Calculated properties

triclinic ordered Na0.5Li0.5MoOBrF4 (P-1, #2) by HSE06 => calculated band gap Eg 2.2 eV
cubic Ag3Ge2Si3P6 (211) (I-43m, #217) by r2SCAN (remark: may be polar) => surface energy σ 1.0 J m-2
cubic TaHgBa2O6 (210) (Fm-3m, #225) by r²SCAN+rVV10 => surface energy σ 1.1 J m-2
SrMgCd2O4 (Pmn21) by HSE06 => calculated band gap Eg 2.8 eV
Zr5ReOs4 (C2/m) by r2SCAN => mass density 13.26 g/cc, energy above the convex hull of competing phases 1 meV/atom, cohesive energy 7.37 eV per atom, total DOS at the Fermi energy 0.24 per eV per atom
orthorhombic GaIn2NaSe3 (Pnnm, #58) by HSE06+D3 => magnetization M 0.0 μB per atom
Ca2AlSbO6 (P21/c) by r2SCAN => mass density 4.90 g/cc, energy above the convex hull of competing phases -11 meV/atom, cohesive energy 5.53 eV per atom
monoclinic MoVCaSrO6 (Pc, #7) by r2SCAN => mass density 5.25 g/cc, energy above the convex hull of competing phases 17 meV/atom, cohesive energy 5.96 eV per atom
AgZn4Pd2AuO8 (Pmmm), (011) surface by r2SCAN (remark: may be polar) => surface energy σ 1.1 J m-2
CoNiBe6 (Fm-3m) by r2SCAN => formation energy -0.2 eV per atom
orthorhombic In4BaTe7 (Pmn21, #31) by r²SCAN+rVV10 => mass density 5.55 g/cc, energy above the convex hull of competing phases 45 meV/atom, cohesive energy 3.22 eV per atom
monoclinic SnCdCu2Te3S (Cm, #8) by r²SCAN+rVV10 => lattice contribution to the thermal conductivity at room temperature, maximized over direction (Boltzmann equation, r2SCAN functional) 4.41 W m-1 K-1
tetragonal Ir2PrSi2 (105) (I4/mmm, #139) by r2SCAN => surface energy σ 1.7 J m-2
Cd3Si6As8 (P4332), (110) surface by r²SCAN+rVV10 => E_vac − E_VBM 5.0 eV
ZnIn22SnO32 (P-42m) by r²SCAN+rVV10 => bulk modulus B0 146 GPa
tetragonal GaTl2Ge2Si2BO12 (I41, #80) by HSE06 => calculated direct band gap 5.59 eV